DFT results

amorphous In-Ga-Zn oxide (In:Ga:Zn = 3:2:1), O atom (bonded to 2 In, 1 Ga and 1 Zn; 2.80 Å from the defect) at an O vacancy (charge 0; the missing O was bonded to 1 In, 1 Ga and 1 Zn; nearest metals Zn at 1.5 Å, Ga at 1.7 Å, In at 2.5 Å, In at 3.1 Å and Ga at 3.4 Å)
functional: LAK on r2SCAN geometries
remark: such values missed their lab check; a learned potential made the glass
¹⁷O quadrupole coupling C_Q (eQV_zz/h): 1.25 MHz

a-In-Ga-O (cation ratio In:Ga = 1:1), O atom (bonded to 3 In; 3.25 Å from the defect) at interstitial H (charge -1; as H on metal; nearest metals Ga at 1.8 Å, In at 2.1 Å, In at 2.3 Å, In at 3.0 Å and Ga at 3.3 Å)
functional: r2SCAN meta-GGA
remark: such values missed their lab check; a learned potential made the glass; usually not the lowest form at this charge
¹⁷O quadrupole coupling C_Q (eQV_zz/h): 4.89 MHz
asymmetry parameter η of the electric field gradient tensor: 0.69

amorphous In-Ga-Zn oxide (In:Ga:Zn = 3:1:1), O atom (bonded to 2 In and 1 Ga; 3.18 Å from the defect) at interstitial H (charge +1; as a hydroxyl; nearest metals Zn at 2.2 Å, In at 2.4 Å, In at 2.6 Å, Ga at 2.6 Å and In at 2.9 Å)
functional: LAK on r2SCAN geometries
remark: such values missed their lab check; a learned potential made the glass
¹⁷O quadrupole coupling C_Q (eQV_zz/h): 5.32 MHz

amorphous In-Zn oxide (In:Zn = 1:1), O atom (neighbours Zn at 1.99 Å (which has 4 O), In at 2.13 Å (5 O), In at 2.14 Å (5 O), In at 2.15 Å (5 O); 2.81 Å from the defect) at an O vacancy (charge +2; the missing O was bonded to 3 In and 1 Zn; nearest metals In at 2.0 Å, Zn at 2.2 Å, In at 2.4 Å, In at 2.5 Å and In at 3.5 Å)
functional: LAK on r2SCAN geometries
remark: such values missed their lab check; a learned potential made the glass
¹⁷O quadrupole coupling C_Q (eQV_zz/h): 1.36 MHz
asymmetry parameter η of the electric field gradient tensor: 0.63

a-InGaZnO (In:Ga:Zn = 5:1:6), O atom (bonded to 3 In and 1 Zn at 2.02 to 2.18 Å), pristine, quenched model 6
functional: LAK on r2SCAN geometries
remark: such values missed their lab check; a learned potential made the glass
¹⁷O quadrupole coupling C_Q (eQV_zz/h): 1.90 MHz

a-Ga-Zn-O (cation ratio Ga:Zn = 2:1), O atom (bonded to 2 Ga and 1 Zn; 2.50 Å from the defect) at an O vacancy holding one H (charge +1; as H on metal; the missing O was bonded to 3 Ga; nearest metals Ga at 1.6 Å, Ga at 2.2 Å, Ga at 2.7 Å, Zn at 3.2 Å and Ga at 3.5 Å)
functional: LAK on r2SCAN geometries
remark: such values missed their lab check; a learned potential made the glass; the sign means little, as η is near 1
¹⁷O quadrupole coupling C_Q (eQV_zz/h): 4.19 MHz

a-Ga-Zn-O (cation ratio Ga:Zn = 1:1), O atom (bonded to 2 Ga and 1 Zn; 3.39 Å from the defect) at interstitial H (charge -1; as a hydroxyl; nearest metals Zn at 2.5 Å, Zn at 2.6 Å, Zn at 3.0 Å, Ga at 3.0 Å and Zn at 3.2 Å)
functional: r2SCAN meta-GGA
remark: such values missed their lab check; a learned potential made the glass; metals trap two of the electrons
¹⁷O quadrupole coupling C_Q (eQV_zz/h): 4.88 MHz
asymmetry parameter η of the electric field gradient tensor: 0.28

amorphous Ga-Zn oxide (Ga:Zn = 5:1), O atom (bonded to 2 Ga and 1 Zn; 3.03 Å from the defect) at interstitial H (charge +1; as a hydroxyl; nearest metals Ga at 2.4 Å, Zn at 2.5 Å, Zn at 2.5 Å, Ga at 2.6 Å and Ga at 2.8 Å)
functional: r2SCAN meta-GGA
remark: such values missed their lab check; a learned potential made the glass
¹⁷O quadrupole coupling C_Q (eQV_zz/h): 5.77 MHz
asymmetry parameter η of the electric field gradient tensor: 0.24

a-In-Zn-O (cation ratio In:Zn = 2:1), O atom (bonded to 2 In and 2 Zn; 3.06 Å from the defect) at interstitial H (charge +1; as a hydroxyl; nearest metals Zn at 2.4 Å, In at 2.6 Å, Zn at 2.8 Å, In at 2.9 Å and In at 2.9 Å)
functional: r2SCAN meta-GGA
remark: such values missed their lab check; a learned potential made the glass
¹⁷O quadrupole coupling C_Q (eQV_zz/h): -1.30 MHz
asymmetry parameter η of the electric field gradient tensor: 0.22

a-InGaZnO (In:Ga:Zn = 1:4:1), O atom (bonded to 2 In and 2 Ga; 2.99 Å from the defect) at an O vacancy holding one H (charge -1; as H on metal; the missing O was bonded to 2 Ga and 1 Zn; nearest metals Ga at 1.5 Å, Ga at 1.5 Å, Zn at 2.1 Å, Zn at 3.5 Å and Zn at 3.6 Å)
functional: HSE06 on r2SCAN geometries
remark: such values missed their lab check; a learned potential made the glass; metals trap two of the electrons, and in HSE06 such forms are almost never as stable as charge +1; the sign means little, as η is near 1
¹⁷O quadrupole coupling C_Q (eQV_zz/h): 4.45 MHz

a-In-Zn-O (cation ratio In:Zn = 5:1), O atom (neighbours In at 2.08 Å (which has 6 O), In at 2.10 Å (5 O), In at 2.14 Å (6 O); 2.75 Å from the defect) at interstitial H (charge -1; as H on metal; nearest metals In at 1.9 Å, In at 2.0 Å, Zn at 2.7 Å, In at 3.2 Å and In at 3.4 Å)
functional: HSE06 on r2SCAN geometries
remark: such values missed their lab check; a learned potential made the glass; usually not the lowest form at this charge
¹⁷O quadrupole coupling C_Q (eQV_zz/h): 4.19 MHz
asymmetry parameter η of the electric field gradient tensor: 0.23

a-InGaZnO (In:Ga:Zn = 1:3:6), O atom (bonded to 2 Ga and 2 Zn; 3.68 Å from the defect) at interstitial H (charge +1; as a hydroxyl; nearest metals Zn at 2.3 Å, Zn at 2.4 Å, Ga at 2.5 Å, Zn at 2.6 Å and Ga at 2.7 Å)
functional: HSE06 on r2SCAN geometries
remark: such values missed their lab check; a learned potential made the glass
¹⁷O quadrupole coupling C_Q (eQV_zz/h): -3.86 MHz

amorphous In-Ga-Zn oxide (In:Ga:Zn = 1:1:2), O atom (bonded to 1 In, 2 Ga and 1 Zn; 3.49 Å from the defect) at interstitial H (charge -1; as H on metal; nearest metals Ga at 1.7 Å, Zn at 1.8 Å, Zn at 2.3 Å, Ga at 2.4 Å and Ga at 3.5 Å)
functional: r2SCAN meta-GGA
remark: such values missed their lab check; a learned potential made the glass; usually not the lowest form at this charge; the sign means little, as η is near 1
¹⁷O quadrupole coupling C_Q (eQV_zz/h): -2.03 MHz
asymmetry parameter η of the electric field gradient tensor: 0.91

a-InGaZnO (In:Ga:Zn = 4:1:1), O atom (bonded to 3 In at 2.08 to 2.12 Å), pristine, quenched model 7
functional: LAK on r2SCAN geometries
remark: such values missed their lab check; a learned potential made the glass
¹⁷O quadrupole coupling C_Q (eQV_zz/h): 5.18 MHz

a-In-Ga-O (cation ratio In:Ga = 1:2), O atom (bonded to 3 Ga; 3.84 Å from the defect) at interstitial H (charge -1; as a hydroxyl; nearest metals Ga at 2.5 Å, Ga at 2.6 Å, In at 2.6 Å, Ga at 2.8 Å and In at 2.8 Å)
functional: r2SCAN meta-GGA
remark: such values missed their lab check; a learned potential made the glass; metals trap two of the electrons, and in HSE06 such forms are almost never as stable as charge +1; includes a lasting rearrangement of the glass
¹⁷O quadrupole coupling C_Q (eQV_zz/h): 4.80 MHz
asymmetry parameter η of the electric field gradient tensor: 0.29

a-InGaZnO (In:Ga:Zn = 10:1:1), O atom (bonded to 3 In and 1 Zn; 2.68 Å from the defect) at an O vacancy with one H 2.5 Å away (charge -1; as H on metal; the missing O was bonded to 3 In and 1 Ga; the metals nearest to the vacant site are Ga at 1.6 Å, In at 2.1 Å, In at 2.2 Å, In at 2.4 Å and In at 3.6 Å)
functional: r2SCAN meta-GGA
remark: such values missed their lab check; a learned potential made the glass; the structure isn't a minimum in HSE06; metals trap two of the electrons, and in HSE06 such forms are almost never as stable as charge +1
¹⁷O quadrupole coupling C_Q (eQV_zz/h): 1.24 MHz
asymmetry parameter η of the electric field gradient tensor: 0.81

a-InGaZnO (In:Ga:Zn = 2:3:1), O atom (bonded to 1 In, 2 Ga and 1 Zn; 3.59 Å from the defect) at an O vacancy (charge 0; the missing O was bonded to 1 In, 1 Ga and 1 Zn; nearest metals In at 1.8 Å, Ga at 2.0 Å, Zn at 2.2 Å, In at 3.3 Å and In at 3.5 Å)
functional: r2SCAN meta-GGA
remark: such values missed their lab check; a learned potential made the glass; includes a lasting rearrangement of the glass
¹⁷O quadrupole coupling C_Q (eQV_zz/h): -3.18 MHz
asymmetry parameter η of the electric field gradient tensor: 0.89

amorphous In-Ga oxide (In:Ga = 1:5), O atom (bonded to 3 Ga at 1.85 to 1.93 Å) (the higher in coupling of 2 such), defect-free, quenched sample 3
functional: LAK on r2SCAN geometries
remark: such values missed their lab check; a learned potential made the glass
¹⁷O quadrupole coupling C_Q (eQV_zz/h): 6.35 MHz

a-InGaZnO₄ (cooling rate 3 K/ps), O atom (bonded to 1 In, 1 Ga and 1 Zn; 2.87 Å from the defect) at an O vacancy holding one H (charge -1; as H on metal; the missing O was bonded to 2 In and 1 Zn; nearest metals In at 1.8 Å, In at 1.9 Å, Zn at 2.2 Å, Ga at 3.3 Å and Zn at 3.5 Å)
functional: HSE06 on r2SCAN geometries
remark: such values missed their lab check; a learned potential made the glass; it may ionize in a larger cell; metals trap two of the electrons, and in HSE06 such forms are almost never as stable as charge +1
¹⁷O quadrupole coupling C_Q (eQV_zz/h): 5.06 MHz

a-In-Ga-O (cation ratio In:Ga = 2:1), O atom (bonded to 2 In and 2 Ga; 3.94 Å from the defect) at interstitial H (charge -1; as H on metal; nearest metals In at 1.7 Å, Ga at 2.6 Å, In at 2.8 Å, In at 3.0 Å and In at 3.4 Å)
functional: HSE06 on r2SCAN geometries
remark: such values missed their lab check; a learned potential made the glass; usually not the lowest form at this charge; includes a lasting rearrangement of the glass; the sign means little, as η is near 1
¹⁷O quadrupole coupling C_Q (eQV_zz/h): 1.72 MHz

amorphous In₂O₃ (a-In₂O₃), O atom (bonded to 4 In; 3.10 Å from the defect) at interstitial H (charge -1; as a hydroxyl; nearest metals In at 2.4 Å, In at 2.6 Å, In at 2.6 Å, In at 2.9 Å and In at 2.9 Å)
functional: r2SCAN meta-GGA
remark: such values missed their lab check; a learned potential made the glass; it may ionize in a larger cell; metals trap two of the electrons, and in HSE06 such forms are almost never as stable as charge +1; includes a lasting rearrangement of the glass; the sign means little, as η is near 1
¹⁷O quadrupole coupling C_Q (eQV_zz/h): 1.58 MHz
asymmetry parameter η of the electric field gradient tensor: 0.93

a-In-Zn-O (cation ratio In:Zn = 1:2), O atom (bonded to 3 In and 1 Zn; 2.76 Å from the defect) at interstitial H (charge +1; as a hydroxyl; nearest metals Zn at 2.2 Å, Zn at 2.5 Å, In at 2.6 Å, In at 2.6 Å and In at 2.8 Å)
functional: HSE06 on r2SCAN geometries
remark: such values missed their lab check; a learned potential made the glass
¹⁷O quadrupole coupling C_Q (eQV_zz/h): 1.09 MHz

amorphous Ga₂O₃ (a-Ga₂O₃), O atom (bonded to 3 Ga at 1.84 to 2.04 Å), pristine, quenched model 5
functional: r2SCAN with semicore states
remark: such values missed their lab check; a learned potential made the glass
¹⁷O quadrupole coupling C_Q (eQV_zz/h): 5.66 MHz

a-In-Zn-O (cation ratio In:Zn = 1:5), O atom (bonded to 2 In and 2 Zn at 2.01 to 2.32 Å), pristine, quenched model 4
functional: LAK on r2SCAN geometries
remark: such values missed their lab check; a learned potential made the glass
¹⁷O quadrupole coupling C_Q (eQV_zz/h): 3.35 MHz